Computed values

[LAK] GaAlN2 in P3m1, P3m1 order with 38% unlike pairs (remark: doubtful: it includes the strain energy of another functional's geometry): total energy with respect to the P3m1 configuration with 25% unlike-atom pairs = 0.631 meV/atom
[HSE06] Ti2Si2MoC5 in P3m1, no. 156, P3m1 site ordering, fraction of unlike pairs = 12% (remark: doubtful: it includes the strain energy of another functional's geometry): total energy with respect to the P3m1 configuration with 25% unlike-atom pairs = 17.36 meV/atom